DFT results

Calculations on an O atom (bonded to 2 In and 1 Ga; 3.22 Å from the defect) at an O vacancy (charge 0; the missing O was bonded to 2 In and 1 Ga; nearest metals Ga at 1.7 Å, In at 1.9 Å, In at 2.7 Å, In at 3.5 Å and In at 3.6 Å) in amorphous InGaZnO₄ with r²SCAN (remark: such values missed their lab check; a learned potential made the glass) yield a ¹⁷O quadrupolar coupling constant C_Q of 5.50 MHz and an asymmetry parameter η of the electric field gradient tensor of 0.58.

With CCSD(T)//ωB97X-D3(BJ), we obtain for the gas-phase dissociation CuMe2 → CuMe + CH3 (remark: not checked against measurements) a bond dissociation energy (BDE) at 0 K of 1.10 eV.

With HSE06, we obtain for w-AlN:B with B at 25% of cation sites, located in every other (0001) cation plane (stress-free, Al36B12N48 cell) (remark: not checked against measurements) a cell length a of 3.007 Å and a lattice parameter c of 4.754 Å.

With transition-state theory on HSE06-D3(BJ)//r2SCAN+rVV10 with a ωB97M-V cluster correction, we obtain for the etch step (*O)2SiF2 + HF(g) + HF(g) → (*O)SiF3 + *OH + HF(g) (HF breaking the Si-O back bond, with a second HF as the proton's relay; once the site has reacted with 1 HF) on fluorine-covered α-cristobalite SiO₂(101) at 4.9 F atoms/nm² (1.63 nm² cell) (remark: r2SCAN+rVV10 missed its lab check on barriers) a log10 of the rate constant in s⁻¹ for reaction from the adsorbed state at 25 °C of -4.4, a log10 of the rate constant in s⁻¹ for reaction from the adsorbed state at 250 °C of 1.7 and a log10 of the rate constant in s⁻¹ for reaction from the adsorbed state at 600 °C of 4.9.

Calculations on the double Shockley stacking fault (6,2) on (0001) in SiC (space group P6₃mc) (4H polytype, Zhdanov numbers counted towards the Si face, under 2% compressive biaxial strain in the plane) with PBEsol on r2SCAN geometries (remark: not checked against measurements) yield a planar fault energy of 40.7 mJ/m².

With r2SCAN+rVV10//rev-vdW-DF2, we obtain for CH₃CH₂C* dissociation to CH₃CHC* + H* on the TiN(100) surface exposing both N and Ti (remark: the same calculation in rev-vdW-DF2 missed its lab check) a forward activation barrier from the adsorbed reactant of 0.98 eV.

Calculations on an O atom (bonded to 2 In, 1 Ga and 1 Zn at 1.88 to 2.23 Å) in a-InGaZnO (In:Ga:Zn = 3:1:2) (defect-free, quenched sample 2) with r²SCAN (remark: such values missed their lab check; a learned potential made the glass) yield a ¹⁷O quadrupolar coupling constant C_Q of 3.11 MHz and an asymmetry parameter η of the electric field gradient tensor of 0.47.

With PBEsol on r2SCAN geometries, we obtain for one impact of a neutral 25 eV Ar atom on Si(100)-(2×1):Cl with one Cl per dimer Si atom (incident along the normal, aimed at a point 0.1 Å from the highest Si atom, on a line that passes 0.75 Å from Cl 1.9 Å above the top and 0.10 Å from Si at the top, slab at 0 K) (remark: not checked against measurements; a longer run might end differently; one trajectory, not a mean; too near zero to tell its sign) an energy of the relaxed post-impact slab and all outgoing species at rest, relative to the initial slab plus the isolated projectile of -0.02 eV.